Simulation summary

Compound	Space group	System	Theory	Remark	Net spin on all the Hf atoms [electrons]	Net spin on all the Mg atoms [electrons]	Net spin on all the O atoms [electrons]	Net spin on all the Si atoms [electrons]
orthorhombic HfO2	Pca2_1, No. 29	pair made of a substitutional Mg impurity at the Hf site and a substitutional Si impurity at the Hf site (Mg_{Hf}–Si_{Hf}), charge state -1, total spin 1/2, approximate point group C1	r2SCAN on HSE06 geometries	this charge is never the stable one; the electron may be partly the host's own	-0.01	0.00	1.02	-0.01